Simulation summary

formula & system & method & remark & result \\
\hline
a-InGaZnO$_{4}$ (cooling rate 3 K/ps) & O atom (bonded to 3 In and 1 Zn at 1.95 to 2.45 Å), melt-quench model no. 2, without defects & DFT (r2SCAN) & such values missed their lab check; a learned potential made the glass & ¹⁷O quadrupolar coupling constant C_Q -2.74 MHz; quadrupole asymmetry parameter η 0.38 \\
a-InGaO (In:Ga = 1:1) & O atom (bonded to 2 In and 1 Ga; 3.66 Å from the defect) at interstitial H (charge +1; as a hydroxyl; nearest metals In at 2.6 Å, In at 2.7 Å, Ga at 2.8 Å, In at 2.8 Å and Ga at 2.9 Å) & DFT (r2SCAN) & such values missed their lab check; a learned potential made the glass & ¹⁷O quadrupolar coupling constant C_Q 5.68 MHz; quadrupole asymmetry parameter η 0.31 \\
amorphous InGaZnO_x (In/Ga/Zn molar ratio 10/1/1) & O atom (bonded to 2 Ga and 1 Zn; 3.29 Å from the defect) at an O vacancy holding two H (charge +2; as one H on metal and a hydroxyl; the missing O was bonded to 2 In, 1 Ga and 1 Zn; nearest metals In at 2.1 Å, Zn at 2.2 Å, In at 2.2 Å, Ga at 2.4 Å and Ga at 3.7 Å) & DFT (r2SCAN) & such values missed their lab check; a learned potential made the glass & ¹⁷O quadrupolar coupling constant C_Q 4.36 MHz; quadrupole asymmetry parameter η 0.25 \\
a-InZnO (In:Zn = 1:3) & O atom (bonded to 1 In and 3 Zn; 2.49 Å from the defect) at an O vacancy (charge +2; the missing O was bonded to 2 In and 2 Zn; nearest metals In at 1.6 Å, Zn at 2.8 Å, In at 2.8 Å, Zn at 3.2 Å and Zn at 3.2 Å) & HSE06 on r2SCAN geometries & such values missed their lab check; a learned potential made the glass; includes a lasting rearrangement of the glass; the sign means little, as η is near 1 & ¹⁷O quadrupolar coupling constant C_Q -2.37 MHz \\
amorphous In-Ga-Zn oxide (In:Ga:Zn = 1:2:1) & O atom (bonded to 2 Ga and 1 Zn; 3.08 Å from the defect) at interstitial H (charge -1; as H on metal; nearest metals Ga at 1.6 Å, Ga at 2.4 Å, Ga at 2.7 Å, Ga at 2.8 Å and Zn at 3.4 Å) & DFT (r2SCAN) & such values missed their lab check; a learned potential made the glass; usually not the lowest form at this charge & ¹⁷O quadrupolar coupling constant C_Q 5.52 MHz; quadrupole asymmetry parameter η 0.79 \\
amorphous In2O3 & O atom (bonded to 4 In at 2.18 to 2.31 Å) (the higher in coupling of 2 such), defect-free, quenched sample 4 & DFT (r2SCAN) & such values missed their lab check; a learned potential made the glass & ¹⁷O quadrupolar coupling constant C_Q 2.93 MHz; quadrupole asymmetry parameter η 0.55 \\
amorphous InGaZnO_x (In/Ga/Zn molar ratio 2/1/2) & O atom (bonded to 1 In, 2 Ga and 1 Zn; to 2 Ga and 1 Zn without the defect; 2.27 Å from the defect) at interstitial H (charge -1; as H on metal; nearest metals Ga at 1.7 Å, In at 1.9 Å, In at 3.0 Å, Ga at 3.0 Å and In at 3.2 Å) & LAK on r2SCAN geometries & such values missed their lab check; a learned potential made the glass; usually not the lowest form at this charge & ¹⁷O quadrupolar coupling constant C_Q -2.01 MHz \\
amorphous InGaZnO_x (In/Ga/Zn molar ratio 2/1/1) & O atom (bonded to 3 In and 1 Ga at 1.83 to 2.58 Å), melt-quench model no. 5, without defects & DFT (r2SCAN) & such values missed their lab check; a learned potential made the glass & ¹⁷O quadrupolar coupling constant C_Q 3.71 MHz; quadrupole asymmetry parameter η 0.89 \\
amorphous Ga2O3 & O atom (bonded to 3 Ga; 2.88 Å from the defect) at interstitial H (charge -1; as H on metal; nearest metals Ga at 1.5 Å, Ga at 2.7 Å, Ga at 2.9 Å, Ga at 3.1 Å and Ga at 3.4 Å) & HSE06 on r2SCAN geometries & such values missed their lab check; a learned potential made the glass; usually not the lowest form at this charge & ¹⁷O quadrupolar coupling constant C_Q 5.29 MHz \\
amorphous InGaZnO_x (In/Ga/Zn molar ratio 1/3/6) & O atom (bonded to 1 Ga and 2 Zn; to 1 Ga and 3 Zn without the defect; 2.89 Å from the defect) at interstitial H (charge -1; as a hydroxyl; nearest metals Zn at 2.3 Å, Zn at 2.4 Å, Ga at 2.4 Å, Zn at 2.7 Å and Zn at 2.9 Å) & LAK on r2SCAN geometries & such values missed their lab check; a learned potential made the glass; metals trap two of the electrons, and in HSE06 such forms are almost never as stable as charge +1; the sign means little, as η is near 1 & ¹⁷O quadrupolar coupling constant C_Q -3.12 MHz \\
amorphous In-Ga oxide (In:Ga = 1:5) & O atom (bonded to 1 In and 2 Ga; 2.71 Å from the defect) at an O vacancy holding two H (charge 0; as two H on metals; the missing O was bonded to 1 In and 3 Ga; nearest metals Ga at 2.1 Å, Ga at 2.1 Å, In at 2.3 Å, Ga at 2.8 Å and In at 3.5 Å) & DFT (r2SCAN) & such values missed their lab check; a learned potential made the glass & ¹⁷O quadrupolar coupling constant C_Q 6.11 MHz; quadrupole asymmetry parameter η 0.10 \\
amorphous InGaZnO_x (In/Ga/Zn molar ratio 4/2/3) & O atom (bonded to 1 In, 1 Ga and 1 Zn at 1.84 to 2.09 Å), melt-quench model no. 2, without defects & DFT (r2SCAN) & such values missed their lab check; a learned potential made the glass & ¹⁷O quadrupolar coupling constant C_Q 5.39 MHz; quadrupole asymmetry parameter η 0.26 \\
amorphous InGaZnO_x (In/Ga/Zn molar ratio 1/1/4) & O atom (bonded to 4 Zn at 1.94 to 2.08 Å), melt-quench model no. 3, without defects & DFT (r2SCAN) & such values missed their lab check; a learned potential made the glass & ¹⁷O quadrupolar coupling constant C_Q 3.79 MHz; quadrupole asymmetry parameter η 0.02 \\
amorphous In-Ga-Zn oxide (In:Ga:Zn = 3:2:1) & O atom (bonded to 3 In and 1 Ga; 2.97 Å from the defect) at an O vacancy holding one H (charge +1; as H on metal; the missing O was bonded to 3 In and 1 Ga; nearest metals In at 1.9 Å, In at 2.2 Å, In at 2.6 Å, Ga at 2.7 Å and In at 3.8 Å) & LAK on r2SCAN geometries & such values missed their lab check; a learned potential made the glass & ¹⁷O quadrupolar coupling constant C_Q 3.12 MHz \\
amorphous Ga-Zn oxide (Ga:Zn = 5:1) & O atom (bonded to 3 Ga at 1.81 to 1.96 Å), defect-free, quenched sample 1 & DFT (r2SCAN) & such values missed their lab check; a learned potential made the glass; the sign means little, as η is near 1 & ¹⁷O quadrupolar coupling constant C_Q 5.14 MHz; quadrupole asymmetry parameter η 0.90 \\
amorphous InGaZnO_x (In/Ga/Zn molar ratio 5/1/6) & O atom (bonded to 2 In and 2 Zn at 2.01 to 2.22 Å), melt-quench model no. 1, without defects & DFT (r2SCAN) & such values missed their lab check; a learned potential made the glass & ¹⁷O quadrupolar coupling constant C_Q 1.94 MHz; quadrupole asymmetry parameter η 0.06 \\
amorphous InGaZnO_x (In/Ga/Zn molar ratio 2/2/1) & O atom (bonded to 1 In, 1 Ga and 2 Zn; 3.38 Å from the defect) at interstitial H (charge +1; as a hydroxyl; nearest metals Ga at 2.4 Å, Zn at 2.5 Å, Ga at 2.5 Å, Ga at 2.8 Å and In at 2.9 Å) & HSE06 on r2SCAN geometries & such values missed their lab check; a learned potential made the glass; includes a lasting rearrangement of the glass & ¹⁷O quadrupolar coupling constant C_Q 3.66 MHz \\
amorphous In-Ga-Zn oxide (In:Ga:Zn = 1:1:2) & O atom (bonded to 2 In and 2 Zn at 1.92 to 2.16 Å), defect-free, quenched sample 4 & DFT (r2SCAN) & such values missed their lab check; a learned potential made the glass & ¹⁷O quadrupolar coupling constant C_Q 2.14 MHz; quadrupole asymmetry parameter η 0.55 \\
amorphous In-Ga-Zn oxide (In:Ga:Zn = 1:3:2) & O atom (bonded to 2 Ga and 1 Zn; 2.99 Å from the defect) at an O vacancy holding one H (charge +1; as H on metal; the missing O was bonded to 1 Ga and 3 Zn; nearest metals Ga at 1.7 Å, Zn at 2.1 Å, Zn at 2.1 Å, Zn at 2.3 Å and Ga at 3.0 Å) & LAK on r2SCAN geometries & such values missed their lab check; a learned potential made the glass & ¹⁷O quadrupolar coupling constant C_Q 5.23 MHz \\
a-InGaO (In:Ga = 2:1) & O atom (bonded to 4 In at 2.07 to 2.18 Å), melt-quench model no. 1, without defects & HSE06 on r2SCAN geometries & such values missed their lab check; a learned potential made the glass & ¹⁷O quadrupolar coupling constant C_Q -2.44 MHz \\
amorphous In-Ga-Zn oxide (In:Ga:Zn = 1:4:1) & O atom (bonded to 2 Ga and 1 Zn; 3.96 Å from the defect) at an O vacancy (charge +2; the missing O was bonded to 1 In and 2 Ga; nearest metals In at 2.2 Å, Ga at 2.7 Å, Ga at 2.8 Å, In at 3.3 Å and Ga at 3.5 Å) & LAK on r2SCAN geometries & such values missed their lab check; a learned potential made the glass; the sign means little, as η is near 1 & ¹⁷O quadrupolar coupling constant C_Q -3.96 MHz \\
a-GaZnO (Ga:Zn = 1:1) & O atom (bonded to 3 Ga; 3.12 Å from the defect) at an O vacancy (charge 0; the missing O was bonded to 2 Ga and 1 Zn; nearest metals Zn at 1.6 Å, Ga at 1.6 Å, Ga at 2.7 Å, Zn at 3.7 Å and Ga at 3.7 Å) & LAK on r2SCAN geometries & such values missed their lab check; a learned potential made the glass; the sign means little, as η is near 1 & ¹⁷O quadrupolar coupling constant C_Q -6.09 MHz \\
amorphous In-Zn oxide (In:Zn = 1:5) & O atom (bonded to 2 In and 2 Zn; 3.45 Å from the defect) at interstitial H (charge +1; as a hydroxyl; nearest metals Zn at 2.5 Å, Zn at 2.5 Å, Zn at 2.6 Å, Zn at 2.7 Å and Zn at 2.8 Å) & HSE06 on r2SCAN geometries & such values missed their lab check; a learned potential made the glass; includes a lasting rearrangement of the glass & ¹⁷O quadrupolar coupling constant C_Q 3.36 MHz \\